MoBr$_4$ on Mo(110) with 10.7 preadsorbed Si atoms per nm², supercell area of 1.12 nm²; RPBE//rev-vdW-DF2 (remark: the same calculation in rev-vdW-DF2 missed its lab check on clean surfaces); adsorption energy (negative if bound) -0.91 eV
N$_2$ on Ru(0001) with 5.9 preadsorbed Cl atoms per nm², supercell area of 1.02 nm²; rev-vdW-DF2 (remark: this method missed its lab check on clean surfaces); adsorption energy (negative if bound) -0.78 eV; change in adsorption energy from the clean surface (positive if weaker) -0.04 eV
Ta(NtBu)(NEt2)3 adsorbed on bare TiN(111), ending in Ti, coverage 0.68 per nm², intact; vdW-DF2 (remark: the same calculation in r2SCAN+rVV10 missed its lab check; at best metastable, as a reacted form is lower in r2SCAN+rVV10); adsorption energy (negative if bound) -1.20 eV
RhCl(CO)2 adsorbed on Rh(211) precovered with 3.7 Si per nm², 1.07 nm² cell; rev-vdW-DF2 (remark: this method missed its lab check on clean surfaces; a bond is so stretched that an adsorbate may be little more than its pieces; a ligand is bound by another atom than usual; an adsorbed state may be short-lived; it may split as it lands); adsorption energy (negative if bound) -4.48 eV
adsorbed GeH$_4$ on fluorinated bixbyite-phase In$_2$O$_3$(111) with a bridging F density of 3.4 nm⁻², adsorbed as the whole molecule, 0.56 per square nanometre; rev-vdW-DF2//r²SCAN+rVV10 (remark: not checked against measurements; at best metastable, as a reacted form is lower in r2SCAN+rVV10); adsorption energy (negative if bound) -0.39 eV
SiHI3 adsorbed on Si-terminated HfSi(210) (axes b < c < a); rev-vdW-DF2 (remark: this method missed its lab check; an adsorbate has partly split; some starts fell apart, so it may be short-lived); adsorption energy (negative if bound) -2.52 eV; formation energy (against HI(g), SiH4(g) and H2(g)) -4.54 eV
Zr(NMe2)4 adsorbed on bare wurtzite ZnO(10-10), adsorbed as the whole molecule, 0.54 per square nanometre; RPBE-D3//r²SCAN+rVV10 (remark: not checked against measurements); adsorption energy (negative if bound) -3.85 eV
acetic acid adsorbed on bare amorphous Al2O3, adsorbed as the whole molecule, 0.90 per square nanometre; r²SCAN+rVV10 (remark: not checked against measurements; one small patch, and a learned potential made the glass; at best metastable, as a reacted form is lower in r2SCAN+rVV10); adsorption energy (negative if bound) -1.95 eV